Simulation summary

With DD-PBE0 on HSE06 geometries, we obtain for the vacancy-aluminum pair (VO–AlSi) in zirconium silicate (I41/amd, no. 141) (charge 0, spin 1/2, about Cs symmetry, nucleus: O with 1 Al at 1.72 Å and 2 Zr at 2.05 to 2.22 Å, 1.72 Å from the atom with the most spin, mean of 2 alike) an isotropic ¹⁷O hyperfine constant A_iso of -13.7 MHz, an axial component of the ¹⁷O hyperfine tensor, (A∥ − A_iso)/2 of -3.56 MHz, a ¹⁷O quadrupole coupling constant of 1.54 MHz and a Voronoi atomic spin population ρ of 0.022 electrons.
With RPBE//r2SCAN+rVV10, we obtain for the reaction NH3(g) + CH3* → NH2* + CH4(g) (exchange with a surface group; the molecule's H atom bonds to the surface group's C atom, and the rest of the molecule stays on the surface) at a surface Ga atom on otherwise clean GaN(10-10) having one silicon atom in the nearest like top site not bonded to the site (neighbouring N site occupied by H, cell area 1.32 nm²) (remark: not checked against measurements) an energy of adsorption before reaction, with negative values for bound states of -1.26 eV, an overall reaction energy, from separated reactants to separated products of -0.98 eV, an energy of reaction from isolated reactants to adsorbed products, before any product desorbs of -0.79 eV and a ΔE_des of the gaseous product of -0.19 eV.
With transition-state theory with Eckart tunneling on ωB97M-V//ωB97X-D3(BJ), we obtain for the gas-phase ligand exchange TiH(CH3)Cp2 + SiH4 → TiH2Cp2 + SiH3CH3 (remark: not checked against measurements) a log₁₀ reaction probability per collision (100 °C, high-pressure limit) of -16.1, a log₁₀ reaction probability per collision (200 °C, high-pressure limit) of -14.0, a log₁₀ reaction probability per collision (300 °C, high-pressure limit) of -12.6 and a log₁₀ reaction probability per collision (400 °C, high-pressure limit) of -11.6.
Calculations on a Ga atom (bonded to 4 O; 3.64 Å from the defect) at an O vacancy (charge 0; the missing O was bonded to 2 Ga; nearest metals Ga at 1.4 Å, Ga at 1.6 Å, Ga at 2.7 Å, Ga at 3.6 Å and Ga at 3.6 Å) in amorphous Ga2O3 with LAK on r2SCAN geometries (remark: such values missed their lab check; a learned potential made the glass) yield a nuclear quadrupole coupling constant C_Q of ⁷¹Ga of 20.5 MHz.
Calculations on a C atom (bonded to 3 H and C; C-C 1.53 Å) of intact adsorbed ZnEt2 on bare (10-10) β-Si3N4 (at a coverage of 0.76/nm²) with r2SCAN+rVV10 (remark: at best metastable, as a reacted form is lower) yield a shortest C–H bond length of 1.09 Å, a longest C-H bond distance of 1.10 Å and a z coordinate relative to the highest non-hydrogen atom of the slab without adsorbate of 3.2 Å.
With HISS, we obtain for substitutional zinc on the hafnium site (ZnHf) in ordered Hf0.5Zr0.5O2 (Pc, no. 7) (total spin moment of 0 μB in the 0 charge state and 1 μB in the -1 charge state) (remark: a lower electronic state was found; one charge is never the lowest (negative U); one vibration describes it poorly; such values missed their lab check) a HR factor, q = 0, starting at the q = -1 geometry of 47, an effective phonon frequency ħΩ for charge state 0 in the 0/-1 configuration coordinate diagram of 79 meV and an effective phonon frequency ħΩ for charge state -1 in the 0/-1 configuration coordinate diagram of 35 meV.
With HSE06 on r2SCAN geometries, we obtain for beryllium telluride (F-43m, no. 216) ([100] tensile deformation with full transverse and shear relaxation) (remark: past the first instability in r2SCAN; on a coarse k-mesh that may miss the band edges) an energy gap E_g at the strain of maximum r2SCAN stress of 0.00 eV.
With LAK on r2SCAN geometries, we obtain for a Zn atom (bonded to 4 O at 1.89 to 2.02 Å) (the higher in coupling of 2 such) in gallium zinc oxide (amorphous, 1 Ga per 2 Zn) (sample 7, generated by quenching, no defect introduced) (remark: such values missed their lab check; a learned potential made the glass) a QCC C_Q for Zn-67 of 26.7 MHz.
With LDA, we obtain for O-doped wurtzite Al0.75Sc0.25N with O on 6.25% of anion sites and charge-compensating vacancies on 2.08% of cation sites (uniform switching path through layered-hexagonal, (0001) film, ε_biax = -3%, one quasirandom Al35Sc12N45O3 cell) a spontaneous polarisation along c, taken as half the switched charge of 130.2 μC/cm2.
Calculations on a Zn atom (bonded to 5 O; 2.54 Å from the defect) at interstitial H (charge +1; as a hydroxyl; nearest metals Zn at 2.5 Å, Ga at 2.6 Å, In at 2.6 Å, Ga at 2.8 Å and Ga at 2.8 Å) in amorphous In-Ga-Zn oxide (In:Ga:Zn = 1:4:1) with HSE06 on r2SCAN geometries (remark: such values missed their lab check; a learned potential made the glass; includes a lasting rearrangement of the glass) yield a QCC C_Q for Zn-67 of 15.3 MHz.
Calculations on Mg on Al's site next to Ti on Al's site in wurtzite AlN (P63mc) (charge +1, spin 1/2, about Cs symmetry) with HSE yield a total aluminum spin population of -0.01 electrons, a total magnesium spin population of 0.03 electrons, a total nitrogen spin population of 0.98 electrons and a total titanium spin population of 0.00 electrons.
Calculations on the aqueous cleavage of the Si-Ge bond of SiH3-GeH3 (a cluster model of SiGe) by acid hydrolysis with H3O⁺ (3 further explicit waters, etchant at 1 mol/L, direct path with no adduct) with r2SCAN-D4/SMD//B3LYP-D4 (remark: this method missed its lab check; probably too high, as the hydronium must stay beside the bond; ωB97M-V's barriers for Ge and SiGe are far above those from measured etch rates) yield a Δ‡G at 25 °C (greatest increase from the reactants or any preceding local minimum) of 148.9 kJ mol⁻¹ and a log10 k (Eyring, per bond, k in s⁻¹, 25 °C, 1 M etchant) of -13.3.